Computed values

TiTaSi<sub>4</sub> in Amm2, no. 38, neutral Si-on-Ti antisite defect, supercell size: 30 atoms / r2SCAN / average outward relaxation of the first-neighbor shell around the defect -0.028 angstrom / maximum host-atom displacement Δr<sub>max</sub> 0.151 angstrom